Computed values

1. Hf3TiN (C2/m, no. 12): DFT (r2SCAN) mean Bader basin volume (Hf) 20.8 Å³, mean Bader basin volume (Ti) 14.4 Å³, mean Bader basin volume (N) 11.4 Å³
2. RbPtUTe3 (Cmcm, no. 63): r2SCAN+rVV10 mean Bader basin volume (Rb) 27.9 Å³, mean Bader basin volume (Pt) 25.3 Å³, mean Bader basin volume (U) 21.4 Å³, mean Bader basin volume (Te) 39.1 Å³
3. Mg17AgAl11 (Cm, no. 8): DFT (r2SCAN) mean Bader basin volume (Mg) 8.2 Å³, mean Bader basin volume (Ag) 39.8 Å³, mean Bader basin volume (Al) 35.4 Å³
4. Bi2Ga2Cr2O9 (Pbam, no. 55): r2SCAN+U mean Bader basin volume (Bi) 20.9 Å³, mean Bader basin volume (Ga) 8.7 Å³, mean Bader basin volume (Cr) 7.6 Å³, mean Bader basin volume (O) 13.5 Å³
5. Sc4Pt2Cu (R-3m): DFT (r2SCAN) mean Bader basin volume (Sc) 11.7 Å³, mean Bader basin volume (Pt) 34.9 Å³, mean Bader basin volume (Cu) 18.6 Å³
6. Pd12Pt3Ag (P4/mmm, no. 123): DFT (r2SCAN) mean Bader basin volume (Pd) 14.7 Å³, mean Bader basin volume (Pt) 16.9 Å³, mean Bader basin volume (Ag) 14.9 Å³
7. Ag3MoO3F3 (R3, no. 146): DFT (r2SCAN) mean Bader basin volume (Ag) 18.3 Å³, mean Bader basin volume (Mo) 8.8 Å³, mean Bader basin volume (O) 12.8 Å³, mean Bader basin volume (F) 12.2 Å³
8. TiCl4 (tetrachlorotitanium) (P21/c, no. 14): r2SCAN+rVV10 mean Bader basin volume (Ti) 9.6 Å³, mean Bader basin volume (Cl) 33.4 Å³
9. Sr2CaPd6PtB2 (R-3m, no. 166): DFT (r2SCAN) mean Bader basin volume (Sr) 18.1 Å³, mean Bader basin volume (Ca) 12.9 Å³, mean Bader basin volume (Pd) 19.4 Å³, mean Bader basin volume (Pt) 25.8 Å³, mean Bader basin volume (B) 7.4 Å³
10. CsKCaCl4 (I4mm, no. 107): r2SCAN+rVV10 mean Bader basin volume (Cs) 38.5 Å³, mean Bader basin volume (K) 24.5 Å³, mean Bader basin volume (Ca) 12.4 Å³, mean Bader basin volume (Cl) 36.3 Å³
11. Sc3Mn3Al7Si5 (P63/mmc, no. 194): DFT (r2SCAN) mean Bader basin volume (Sc) 10.7 Å³, mean Bader basin volume (Mn) 16.5 Å³, mean Bader basin volume (Al) 13.0 Å³, mean Bader basin volume (Si) 18.3 Å³
12. BiSnO2F (P21/m, no. 11): DFT (r2SCAN) mean Bader basin volume (Bi) 19.9 Å³, mean Bader basin volume (Sn) 27.0 Å³, mean Bader basin volume (O) 12.8 Å³, mean Bader basin volume (F) 12.7 Å³